Calculated properties

| Crystal | Symmetry | Theory | Theoretical band gap [eV] |
|---|---|---|---|
| Rb₃TlRe₄Te₁₀ | #146 | HSE06 | 1.68 |
| NF3 | I-43m | rev-vdW-DF2 | 6.26 |
| Ge₅S₁₈ | #3 | DD-RSH-CAM with spin-orbit coupling | 3.46 |
| Bi₂MnO₄ | #14 | r2SCAN+U | 1.73 |